Within r2SCAN, MnRhIrGa (F-43m, cubic) is found to have a permittivity at 633 nm (ε1) of 7.8 and a permittivity at 633 nm (ε2) of 20.
Within r2SCAN, Zr4NiSi4 (C2/m) is found to have a permittivity at 633 nm (ε1) of 4.7 and a permittivity at 633 nm (ε2) of 19.